DFT results

Formula  Space group  Case  Functional  Remark  Result
cubic Si  Fd-3m, cubic  under isotropic tensile stress  r2SCAN meta-GGA  -  volume change (at 12% mean linear strain) 40.5 %; volume change (at 14% mean linear strain) 48.2 %; volume change (at 16% mean linear strain) 56.1 %; volume change (at 18% mean linear strain) 64.3 %
cubic Al  Fm-3m, cubic  under uniaxial tension along [210], all other stress components relaxed  r2SCAN meta-GGA  -  volume change (at 15% tensile strain) 5.6 %; volume change (at 17.5% tensile strain) 6.0 %
rhombohedral Al2O3  R-3c, rhombohedral  corundum phase, strained along the (11-20) normal, zero transverse strain  r2SCAN meta-GGA  -  volume change (at 1.2% tensile strain) 1.2 %; volume change (at 3% tensile strain) 3.0 %; volume change (at 6% tensile strain) 6.0 %; volume change (at 9% tensile strain) 9.0 %; volume change (at 12% tensile strain) 12.0 %
Pd  Fm-3m  in shear on (111) along [11-2], other stresses relaxed  r2SCAN meta-GGA  a lower, probably false magnetic state was set aside  volume change (at 1.4% shear strain) 0.0 %; volume change (at 3.5% shear strain) 0.0 %; volume change (at 5.2% shear strain) 0.1 %; volume change (at 7% shear strain) 0.1 %; volume change (at 10.5% shear strain) 0.2 %; volume change (at 14% shear strain) 0.3 %
AlN  P63mc, hexagonal  ordered alloy with P substituting for 1 of 8 N atoms, wurtzite phase, neutral Al8N7P cell with P3m1 symmetry, under uniaxial tensile stress in the [0001] direction  r2SCAN meta-GGA  -  volume change (at 11.9% tensile strain) 8.5 %; volume change (at 12.5% tensile strain) 9.1 %
cubic Ge  Fd-3m, cubic  uniaxial strain ⊥ (111), zero transverse strain  r2SCAN meta-GGA  -  volume change (at 18% tensile strain) 18.0 %; volume change (at 19.5% tensile strain) 19.5 %; volume change (at 21% tensile strain) 21.0 %
InAs  F-43m  in tension along [111], other stresses relaxed  r2SCAN meta-GGA  -  volume change (at 15% tensile strain) 10.4 %; volume change (at 16.4% tensile strain) 11.8 %; volume change (at 17.5% tensile strain) 12.8 %; volume change (at 18.8% tensile strain) 14.2 %; volume change (at 20% tensile strain) 15.6 %
monoclinic HfO2  P21/c, monoclinic  baddeleyite-type, a < b < c setting, β = 100°, relaxed (pure) shear on the (011)[100] slip system  r2SCAN meta-GGA  -  volume change (at 11.8% shear strain) -0.4 %
GaAs  F-43m, cubic  ordered alloy with P substituting for 1 of 4 As atoms, neutral Ga4As3P supercell, space group P-43m, (111)[11-2] shear, all other stress components relaxed  r2SCAN meta-GGA  -  volume change (at 21% shear strain) -0.8 %; volume change (at 24.5% shear strain) -1.2 %; volume change (at 28% shear strain) -1.7 %; volume change (at 31.5% shear strain) -2.3 %; volume change (at 35% shear strain) -3.0 %; volume change (at 38.5% shear strain) -3.9 %
Ti  P63/mmc  in tension along [2-1-10], other stresses relaxed  r2SCAN meta-GGA  in r2SCAN the structure is unstable, or nearly so, even before it's strained  volume change (at 1% tensile strain) 0.4 %; volume change (at 2.5% tensile strain) 0.9 %; volume change (at 5% tensile strain) 1.4 %; volume change (at 6.2% tensile strain) 1.5 %; volume change (at 7.5% tensile strain) 1.4 %
cubic InSb  F-43m, cubic  under uniaxial tension along [100], all other stress components relaxed  r2SCAN meta-GGA  -  volume change (at 15% tensile strain) 5.8 %; volume change (at 17.5% tensile strain) 7.0 %; volume change (at 20% tensile strain) 8.1 %; volume change (at 22.5% tensile strain) 9.3 %; volume change (at 25% tensile strain) 10.0 %; volume change (at 27.5% tensile strain) 10.7 %
Ta  Im-3m  in uniaxial strain normal to (111), lateral lattice held  r2SCAN meta-GGA  -  volume change (at 18% tensile strain) 18.0 %; volume change (at 21% tensile strain) 21.0 %; volume change (at 24% tensile strain) 24.0 %